(001) NaCuF₃ surface (Pnma), 5.4 Å thick
functional: HSE12s
valence band maximum below the vacuum level: 8.7 eV

(101̄0) SrNiO₃ surface (P6₃mc), 18.5 Å thick
functional: GGA-PBEsol
valence band maximum below the vacuum level: 4.1 eV